DFT results

rhombohedral potassium hexafluoroplatinate(V) (KPtF6) (R-3), (11-20) surface, d_slab = 7.4 Å | N12 | density of states within about 0.2 eV of the Fermi level: 1.557 states/eV per atom
Sc5ZrP6 (C2/m), (010) surface, 16.7 Å film | r2SCAN+SOC | density of states within about 0.2 eV of the Fermi level: 0.197 states/eV per atom
hexagonal Sc3Pd2In4 (P-6) | HSE06 hybrid DFT | density of states within about 0.4 eV of the Fermi level: 0.287 states/eV per atom
SrIn2P2 (R-3m), As substituting for P, 1 in 14 | r2SCAN meta-GGA | substitution energy: -0.03 eV
RhGaSe3, Zn_Ga center in a sheet, on 1 of 4 sublattice sites | DFT (PBEsol) (remark: doubtful: the moment doesn't fit the electron count, so bands are partly filled on this k-mesh) | net spin moment of the cell: 0.559 μB | largest spin moment on one atom: 0.064 μB
trigonal SrZnBiH (P3m1), (11-20) surface, d_slab = 6.7 Å | optB88-vdW (remark: doubtful: it includes the strain energy of another functional's geometry) | surface energy: 0.59 J/m²
La2Pd2Pb (P4/mbm), Pt substituting for Pd, 1 in 12 | r2SCAN meta-GGA | substitution energy: -0.68 eV
LuTi2Ir2 (Fmmm) | r2SCAN meta-GGA | elastic Debye temperature: 221.4 K